Computed values

Task: estimate the rev-vdW-DF2 result for AlBr<sub>2</sub>Cl* dissociation to AlBrCl* + Br* on the (110) face of Al-terminated D0₂₃ (ZrAl3-type) ZrAl<sub>3</sub> (remark: this method missed its lab check).
Answer: barrier height from the adsorbed reactant to the transition state 0.05 eV and transition-state energy relative to the gas-phase reactant -2.28 eV

Q: What does DD-PBE0 on HSE06 geometries give for a nitrogen–hydrogen defect pair (N<sub>O</sub>–H<sub>i</sub>) in polar orthorhombic HfO<sub>2</sub> (Pca2<sub>1</sub>) (charge -1, spin 1/2, on the O site with 3 Hf at a mean 2.10 Å, about C1 symmetry, nucleus: Hf with 7 O at 2.07 to 2.39 Å, 3.21 Å from the atom with the most spin) (remark: hardly checked against measurements for such a metal; this charge is never the stable one; the electron may be partly the host's own; the orbital term is left out, and may be large; the isotropic part lacks core polarization)?
A: The ¹⁷⁷Hf isotropic hyperfine parameter a<sub>iso</sub> is -6.85 MHz and the ¹⁷⁷Hf anisotropic hyperfine parameter b (A∥ = a + 2b) is 5.76 MHz.

Task: estimate the HSE06 hybrid DFT result for a gallium–vacancy defect pair (Ga<sub>Mg</sub>–V<sub>Mg</sub>) in MgO (charge 0, spin 1/2, about Cs symmetry, nucleus: Ga with 6 O at 1.95 to 2.13 Å, part of the defect, 4.6 Å from the atom with the most spin) (remark: HSE06, which gave the structure, may spread the hole too far; the isotropic part lacks core polarization).
Answer: principal value of A(⁶⁹Ga) closest to zero -1.90 MHz, ⁶⁹Ga principal hyperfine coupling constant (second largest in magnitude) -2.54 MHz and largest-magnitude principal value of the ⁶⁹Ga hyperfine tensor -2.56 MHz

Q: What does r2SCAN meta-GGA give for an O atom (bonded to 1 In, 1 Ga and 2 Zn; 2.75 Å from the defect) at an O vacancy with one H 2.1 Å away (charge -1; as H on metal; the missing O was bonded to 1 Ga and 2 Zn; the metals nearest to the vacant site are Zn at 1.4 Å, Ga at 1.6 Å, Zn at 2.8 Å, Zn at 3.4 Å and Zn at 3.6 Å) in amorphous InGaZnO4 (remark: such values missed their lab check; a learned potential made the glass; metals trap two of the electrons, and in HSE06 such forms are almost never as stable as charge +1)?
A: The NQCC C_Q for ¹⁷O is -2.25 MHz and the EFG asymmetry parameter η is 0.23.

Q: What does r2SCAN+rVV10 give for the reaction O-WF5* + N2H4 → O-WF4(NHNH2)* + HF (co-reactant's ligand exchange; following O-H* + WF6 → O-WF5* + HF; the grafted W is bonded to one O of the surface) on silanol-terminated SiO<sub>2</sub>(101) in the α-cristobalite structure, α<sub>OH</sub> = 4.9 OH/nm² (single silanols only) (slab model with a 1.63 nm² lateral cell) (remark: not checked against measurements)?
A: The E<sub>ads</sub> before reaction (negative = bound) is -1.12 eV, the energy of reaction between isolated reactants and isolated products is 0.33 eV, the energy of the separated products relative to the separated reactants, at the best site found is -0.28 eV, the reaction energy from separated reactants to adsorbed products, before desorption is -0.16 eV and the energy needed to release the adsorbed product into the gas phase is 0.48 eV.

Task: estimate the r2SCAN+rVV10 result for 5-layer MoSe<sub>2</sub> (stacking AbA, CaC, AbA, BcB, CaC) (anion positions in capital letters, lowest atomic plane first) (remark: not checked against measurements).
Answer: E<sub>VBM</sub>(Γ) − E<sub>vac</sub> (top side) -5.302 eV, contribution of layer 1 from the bottom to the valence band maximum 1 %, contribution of layer 2 from the bottom to the valence band maximum 8 %, contribution of layer 3 from the bottom to the valence band maximum 28 %, contribution of layer 4 from the bottom to the valence band maximum 46 % and contribution of layer 5 from the bottom to the valence band maximum 17 %

Q: What does r2SCAN with semicore states give for an O atom (bonded to 3 Ga at 1.82 to 1.98 Å) (the higher in coupling of 2 such) in amorphous Ga-Zn-O with Ga:Zn = 5:1 (non-defective cell, melt-quench realization 6) (remark: such values missed their lab check; a learned potential made the glass)?
A: The NQCC C_Q for ¹⁷O is 5.83 MHz.

Task: estimate the dielectric-dependent r2SCAN hybrid on r2SCAN geometries result for Sc substituting for Si at the 30° Si-core basal Shockley partial in SiC (P6<sub>3</sub>mc) (4H polytype, Burgers vector 1/3⟨1-100⟩, line along ⟨11-20⟩, glide plane (0001), core structure: glide set, with its core atoms paired along the line, one defect per 12.3 Å of line) (remark: the same calculation in r2SCAN missed its lab check in Si).
Answer: defect–dislocation binding energy for q = -1, positive for attraction 1.07 eV